At the PBE+D3(BJ) level, monoclinic Te₃Cl₂ (space group P2₁/c) (remark: doubtful) shows a CBM effective mass of 0.41 m_0. According to DFT-PBE, Ti3VNi2 (space group Fd-3m) has a cell parameter a of 11.13 Å.